Computed values

| formula | space group | system | theory | mean density of states in a window of roughly ±0.4 eV centred on EF [states/eV per atom] |
|---|---|---|---|---|
| Au₄In₂Sb | P2₁/m | neutral Au monovacancy (7-fold site), 28-atom supercell | r2SCAN | 0.385 |
| NbSe₂ | P-6m2 | - | rev-vdW-DF2 | 0.754 |
| Sr₄Pt₃Ga | Pmm2 | neutral Sr monovacancy (next to 2 Ga and 5 Pt), 32-atom supercell | r2SCAN | 0.413 |
| Ca₂PtAu | Amm2 | neutral Pt-on-Au antisite defect, 24-atom supercell | HISS | 0.293 |
| Sc₂Bi | P4/nmm | - | GAM | 0.907 |
| SbP3 | R3m | - | r2SCAN+D3(BJ) | 0.189 |
| Sr₂MgPt₄Ga₃ | P-4m2 | neutral Pt-on-Ga antisite defect (8-fold site), 40-atom supercell | r2SCAN+SOC | 0.417 |
| Ti₃Ni | Imm2 | Al-on-Ni substitution, with 11.1% aluminum | HSE06 | 0.715 |